Pt2Te3S (space group P63mc) was studied in r2SCAN+rVV10, where its average volume per atom equals 23.7 Å^3/atom.
Ni16Yb6Si7 (space group Fm-3m) was studied in r2SCAN meta-GGA, where its average volume per atom equals 13.5 Å^3/atom.
AlFe4Th4Si3 (space group P4mm) was studied in r2SCAN meta-GGA, where its average volume per atom equals 19.6 Å^3/atom.
Within vdW-DF3-opt2, Ba3SbTe (space group P3m1) is found to have an average volume per atom of 51.7 Å^3/atom.